First-principles data

Compound & Symmetry & Case & Method & V/N [Å³/atom] \\
\hline
Ge2SnTe4 & C2/m & - & GAM & 35.5 \\
BaCu2P2 & I4/mmm & +2.4% biaxial strain in the (100) plane & PBEsol & 19.3 \\